DFT results

An O atom (bonded to 2 Ga and 1 Zn; 3.02 Å from the defect) at an O vacancy holding one H (charge -1; as H on metal; the missing O was bonded to 3 Ga; nearest metals Ga at 1.7 Å, Ga at 1.8 Å, Ga at 2.2 Å, Zn at 2.9 Å and Ga at 3.1 Å) in amorphous ternary oxide containing gallium and zinc in a mole ratio of 2 to 1 was studied in LAK on r2SCAN geometries (remark: such values missed their lab check; a learned potential made the glass; metals trap two of the electrons), where its ¹⁷O quadrupolar coupling constant C_Q equals 5.37 MHz.
a freestanding (111) film of cubic-phase CeO$_2$ (fluorite, space group Fm-3m) with a thickness of 5 cation layers (surface loading of 5 HF for every 51 Å² of each face) was studied in r2SCAN+rVV10 (remark: not checked against measurements), where its expansion (+) or contraction (−) of the 1–2 cation layer spacing relative to bulk (numbering starts at the outermost layer, both faces averaged) equals -0.1 % and its expansion (+) or contraction (−) of the 2–3 cation layer spacing relative to bulk (numbering starts at the outermost layer, both faces averaged) equals 0.0 %.
Within transition-state theory with Eckart tunneling on ωB97M-V//ωB97X-D3(BJ), the gas-phase abstraction Ti(N(CH3)2)2Cl2 + O → Ti(CH3NCH2)(N(CH3)2)Cl2 + OH (remark: not checked against measurements; in ωB97M-V at 300 °C it's limited by collisions, so only an upper bound; overstated, as the saddle lies below the reactants; the pair may be trapped as a complex) is found to have a log10 k at 100 °C (high-pressure limit, k in cm³ molecule⁻¹ s⁻¹) of -9.2, a log10 k at 200 °C (high-pressure limit, k in cm³ molecule⁻¹ s⁻¹) of -9.2, a log10 k at 300 °C (high-pressure limit, k in cm³ molecule⁻¹ s⁻¹) of -9.1 and a log10 k at 400 °C (high-pressure limit, k in cm³ molecule⁻¹ s⁻¹) of -9.1.
Within r2SCAN on r2SCAN+rVV10 geometries, a C atom (in a molecule with no bond to the surface; bonded to O and 3 C) of intact adsorbed tBuOH on α-cristobalite SiO2(101) with 4.9 single silanols per nm² (coverage 0.61 per nm²) is found to have a Bader charge on C in the ground state of 0.47 e, a Bader charge on core-ionised C, counting the hole's positive charge of -0.59 e and a Bader electron gain ΔN of the adsorbate in response to core ionization (overestimates the transferred charge) of 0.07.